* Co15OsAl15B (Cm): r2SCAN mean atomic volume 11 Å3/atom
* Mo2Tc2C3 (P63/mmc): PBEsol formation energy per atom -0.2 eV/atom
* Zr2O2SeS (P4/nmm): r2SCAN+rVV10 G-modulus 87 GPa, E 223 GPa
* Os-V-Ga compound Os2VGa (Fm-3m), (111)-oriented surface: r2SCAN surface energy per unit area 3.2 J/m^2
* half-Heusler NiZnSb, (110)-oriented surface, non-spin-polarized: r2SCAN surface energy per unit area 1.1 J/m^2
* Ba3MoO6 (P4/m), no spin: r2SCANh calculated minimum direct band gap 3.31 eV, mass per unit volume 6.05 g/cc
* sodium strontium tantalum oxide Na3SrTaO5 (P-1): r2SCAN formation energy per atom -2.6 eV/atom
* Hg3Te2Br2 (I2_13): DD-RSH-CAM with spin-orbit coupling calculated energy by which the lowest direct gap exceeds the band gap with the DD-RSH-CAM functional 0.00 eV
* Ni-Ru-Al compound NiRu2Al3 (Cmmm): r2SCAN G-modulus 127 GPa, E 317 GPa
* CaSiF6 (P-1): r2SCAN E_hull (compound itself excluded from the hull) 27 meV per atom
* Li-Fe-Rh compound LiFe3Rh4 (Im-3m), (321)-oriented surface: r2SCAN surface energy per unit area 2.3 J/m^2
* CaY4AgSiBi (Fmmm), neutral bismuth vacancy (V_Bi): PBEsol change in total supercell magnetisation on introducing a vacancy 0.00 μ_B